DFT results

## clean W(110) surface, reaction Mo(cht)(CO)3 → C10H7MoO3* + H* (by C-H scission; Mo(cht)(CO)3 = tricarbonyl(cycloheptatriene)molybdenum) at a full inhibitor layer of butanethiol (bound by BuSH → C4H9S* + ½ H2; 6.1 per nm²), 1.48 nm² cell, gas at 10 Pa
transition-state theory on optB88-vdW//r2SCAN+rVV10 results
remark: not checked against measurements; from a constrained structure, not a true saddle; its electronic state is in doubt; the inhibitors move aside, over an unknown barrier; with estimated vibrations
Arrhenius activation energy at 250 °C, relative to the adsorbed state: 7.50 eV
lg(k/s⁻¹) for the reaction starting from the adsorbed state, 250 °C: -62.9

## clean TiN(100), reaction Mo(CO)6 → Mo(CO)5* + CO* at a full inhibitor layer of pyridine (bound by pyridine → C5H4N* + ½ H2; 4.5 per nm²), 1.78 nm² cell, gas at 10 Pa
transition-state theory on r2SCAN+rVV10 results
remark: not checked against measurements; from a constrained structure, not a true saddle; its electronic state is in doubt; the inhibitors move aside, over an unknown barrier; with estimated vibrations
Arrhenius activation energy at 250 °C, relative to the adsorbed state: 4.22 eV
log₁₀ of the Arrhenius prefactor for the surface reaction starting from the adsorbed state, in s⁻¹, at 250 °C: 10.6
lg(k/s⁻¹) for the reaction starting from the adsorbed state, 250 °C: -30.0

## hydroxylated (0001) surface of wurtzite ZnO with 5.6 bridging OH groups per nm², reaction MoCl5 → MoCl4* + Cl* at a full inhibitor layer of aniline (bound by aniline + OH* → C6H6N* + H2O; 4.9 per nm²), less one molecule per cell,, 1.44 nm² cell, gas at 10 Pa
transition-state theory on optB88-vdW//r2SCAN+rVV10 results
remark: not checked against measurements; from a constrained structure, not a true saddle; the adsorbed precursor is ionized, so this holds only at about one per cell; the inhibitors move aside, over an unknown barrier; the polar slab has an unscreened field; the top may be a constrained point on the way into the layer; the top of the way in, as none of the reaction's own was located; with estimated vibrations
Arrhenius activation energy at 400 °C, relative to the adsorbed state: 0.64 eV
lg(k/s⁻¹) for the reaction starting from the adsorbed state, 400 °C: 7.4
log10(r_fwd / s⁻¹) per site at 400 °C, reverse reaction neglected: 2.1

## amorphous HfO2 surface bearing 6.7 OH groups per nm², reaction HfCl4 → HfCl3* + Cl* at a full inhibitor layer of benzoic acid (bound by PhCOOH + OH* → C7H5O2* + H2O; 5.0 per nm²), 1.19 nm² cell, gas at 10 Pa
transition-state theory on r2SCAN+rVV10 results
remark: not checked against measurements; a higher saddle may lie on the way; one patch of a glass that a learned potential made; with estimated vibrations
Arrhenius activation energy at 250 °C, relative to the adsorbed state: 2.48 eV
log₁₀ of the Arrhenius prefactor for the surface reaction starting from the adsorbed state, in s⁻¹, at 250 °C: 11.0
lg(k/s⁻¹) for the reaction starting from the adsorbed state, 250 °C: -12.9
log10 of the rate constant of the reverse reaction in s⁻¹ at 250 °C: 10.1
log10(r_fwd / s⁻¹) per site at 250 °C, reverse reaction neglected: -22.2

## amorphous WO3 with 4.1 OH per nm² (a model of tungsten's native oxide), carrying the product of Ru(PhEt)(Et-chd) → Ru(PhEt)* + Et-chd, reaction Ru(PhEt)* + H2 → Ru(H2)* + PhEt, 1.46 nm² cell, gas at 10 Pa
transition-state theory on optB88-vdW//r2SCAN+rVV10 results
remark: not checked against measurements; a lower path may exist; a spin crossing wasn't calculated; its electronic state is in doubt; one patch of a glass that a learned potential made; the precursor's own reaction is doubtful; the products lie above the transition state; the saddle covers only an earlier part of the step
Arrhenius activation energy at 250 °C, relative to the adsorbed state: 0.47 eV
lg(k/s⁻¹) for the reaction starting from the adsorbed state, 250 °C: 7.9
log10 of the reactive sticking coefficient at 250 °C: -18.1

## bare cubic TaN(100), distorted, reaction Ta(NMe2)5 → Ta(NMe2)4* + NMe2* (Ta(NMe2)5 = pentakis(dimethylamido)tantalum), 1.54 nm² cell, gas at 10 Pa
transition-state theory on optB88-vdW//r2SCAN+rVV10 results
remark: r2SCAN+rVV10 missed its lab check on sticking probabilities; a higher saddle may lie on the way; a structure isn't fully relaxed; its electronic state is in doubt; the adsorbed molecule has a nearly broken bond; the ideal slab's distortion is peculiar to this cell; the saddle covers only part of the step; the saddle may be that of another motion
Arrhenius activation energy at 250 °C, relative to the adsorbed state: 0.11 eV
lg(k/s⁻¹) for the reaction starting from the adsorbed state, 250 °C: 11.8

## model SiOCH: methylated a-SiO2, 2.8 Si-CH3 nm⁻², 1.4 OH nm⁻², reaction O-H* + Cu(dmap)2 → O-Cu(dmap)* + Hdmap (Cu(dmap)2 = bis(1-dimethylamino-2-propoxo)copper), 1.45 nm² cell, gas at 10 Pa
transition-state theory on ωB97M-V//r2SCAN+rVV10 results
remark: r2SCAN+rVV10 missed its lab check on sticking probabilities; one patch of a glass that a learned potential made; the slab may have a lower form
Arrhenius activation energy at 250 °C, relative to the adsorbed state: 0.36 eV
lg(k/s⁻¹) for the reaction starting from the adsorbed state, 250 °C: 9.3
log10 of the rate constant of the reverse reaction in s⁻¹ at 250 °C: 11.2
log10 of the reactive sticking coefficient at 250 °C: -0.1

## clean Cu(111) surface, reaction HfCp(OMe)3 → C8H13HfO3* + H* (by C-H scission; HfCp(OMe)3 = (cyclopentadienyl)trimethoxohafnium), 0.88 nm² cell, gas at 10 Pa
transition-state theory on rev-vdW-DF2//r2SCAN+rVV10 results
remark: this method missed its lab check on sticking probabilities; crowded by its periodic images
Arrhenius activation energy at 250 °C, relative to the adsorbed state: 1.06 eV
lg(k/s⁻¹) for the reaction starting from the adsorbed state, 250 °C: 2.7
log10 of the rate constant of the reverse reaction in s⁻¹ at 250 °C: 4.7
log10 of the reactive sticking coefficient at 250 °C: -10.4